Q: What does HSE06 give for WTe3 (Cmcm) (on the lattice of NbTe3)?
A: The near-Fermi-level density of states (DOS, window half-width ≈ 0.2 eV) is 0.373 states/eV per atom.

Q: What does r2SCAN give for GaAlNi2Ca (No. 119)?
A: The near-Fermi-level density of states (DOS, window half-width ≈ 0.2 eV) is 0.561 states/eV per atom.

When unstrained MnAl (τ, P4/mmm) is measured, the ordered moment is 1.94 μB (for Mn).
Task: estimate the r2SCAN result for MnAl (P4/mmm) (-2.25% uniaxial strain along [001]).
Answer: near-Fermi-level density of states (DOS, window half-width ≈ 0.2 eV) 0.517 states/eV per atom, ⟨v_F⟩ 5.015 10⁵ m/s, spin polarization near the Fermi level -47.02 %, maximum spin magnetic moment on a single atom 2.762 μB, energy difference ΔE with respect to the unstrained lattice 1.398 meV/atom and uniaxial stress (+ tensile, − compressive) -2.087 GPa

Q: What does PBEsol give for XA-type CoFe2Si (+3% biaxial strain in (001), no Poisson relaxation)?
A: The near-Fermi-level density of states (DOS, window half-width ≈ 0.2 eV) is 0.449 states/eV per atom, the ⟨v_F⟩ is 3.792 10⁵ m/s, the spin polarization near the Fermi level is 35.11 %, the maximum spin magnetic moment on a single atom is 2.641 μB, the magnetocrystalline anisotropy energy (MAE, easy axis positive) is -0.008 meV/atom and the magnetocrystalline anisotropy energy density (positive for an easy axis) is -0.112 MJ/m³.

Task: estimate the r2SCAN result for GaCe (No. 221).
Answer: near-Fermi-level density of states (DOS, window half-width ≈ 0.2 eV) 0.411 states/eV per atom, ⟨v_F⟩ 3.109 10⁵ m/s, spin polarization near the Fermi level 21.50 %, maximum spin magnetic moment on a single atom 0.843 μB and total-energy difference E − E_Cmcm -12.95 meV/atom

Task: estimate the r2SCAN+rVV10 result for Hf3SSe3Te2 (P3m1).
Answer: near-Fermi-level density of states (DOS, window half-width ≈ 0.2 eV) 0.161 states/eV per atom

Q: What does PBEsol give for Ga2Fe5Si (No. 139) ((001) biaxial strain, ε = +1.5%)?
A: The near-Fermi-level density of states (DOS, window half-width ≈ 0.2 eV) is 0.762 states/eV per atom, the spin polarization near the Fermi level is 47.55 %, the maximum spin magnetic moment on a single atom is 2.149 μB, the magnetocrystalline anisotropy energy (MAE, easy axis positive) is 0.045 meV/atom, the magnetocrystalline anisotropy energy density (positive for an easy axis) is 0.655 MJ/m³ and the m_L (most magnetic element) is 0.001 μB.

Task: estimate the HSE06 result for GaNa3Te4 (No. 121).
Answer: near-Fermi-level density of states (DOS, window half-width ≈ 0.2 eV) 0.672 states/eV per atom